Computed values

LuAlB4 in Cmmm, no. 65 by time-dependent LDA → main EELS peak energy (TDDFT) 21.2 eV
Mo6C2H in P-31m, no. 162 by time-dependent LDA → main EELS peak energy (TDDFT) 24.9 eV
RhIrSi2 in P2_1/m, no. 11 by time-dependent LDA → main EELS peak energy (TDDFT) 23.3 eV
NbRuPt4Si in P4/mmm, no. 123 by time-dependent LDA → main EELS peak energy (TDDFT) 27.2 eV